D023 InPd₃, -1% biaxial strain in the (100) plane
functional: OFR2
computed band gap Eg: 0.00 eV

Sc₂Na₂SeTe₃ (space group #5)
functional: DD-RSH-CAM
computed band gap Eg: 3.39 eV

GaP (gallium phosphide) (space group #205), on the lattice of GaAs
functional: MS-PBEl
computed band gap Eg: 0.26 eV
experiment: unstrained GaP (phase not stated): band gap 2.3 eV (indirect, approximate)

BeCd₂Te₃ (beryllium cadmium telluride) (space group #156), on the lattice of BeZn2Te3
functional: AK13
computed band gap Eg: 2.25 eV

Ga₂O (gallium oxide) (space group #186)
functional: r²SCAN
computed band gap Eg: 0.00 eV

Ba₄N₂FI (space group #166)
functional: r²SCAN
computed band gap Eg: 1.26 eV

Si₂Se (space group #11)
functional: SOGGA11
computed band gap Eg: 0.00 eV

RhAsSe (space group #29), on the lattice of RhAsS
functional: AM05
computed band gap Eg: 1.02 eV

PdK₂ClBr₃ (space group #38)
functional: evGW@r²SCAN
computed band gap Eg: 4.54 eV

In₂PbCl₆ (indium lead chloride) (space group #146), on the lattice of In2PbBr6
functional: DD-r²SCANH+SOC
computed band gap Eg: 4.78 eV

Si₆GeC₅ (space group #157), +3% shear strain between [1-100] and [0001]
functional: HSE
computed band gap Eg: 2.20 eV

ordered Al₂Se₁.₅S₁.₅ (space group #8), +1% uniaxial strain along [001]
functional: LDA
computed band gap Eg: 1.39 eV

MgB₂C₂ (space group #58)
functional: DSH
computed band gap Eg: 2.38 eV

CuCa₂O₂Br (space group #166), on the lattice of Ca2CuO2Cl
functional: r²SCAN
computed band gap Eg: 3.09 eV

Fe8Co2SnGe (space group I4/mmm)
functional: r²SCAN
computed band gap Eg: 0.00 eV

RhCuAs (rhodium copper arsenide) (space group #216)
functional: HSEsol+SOC
computed band gap Eg: 0.00 eV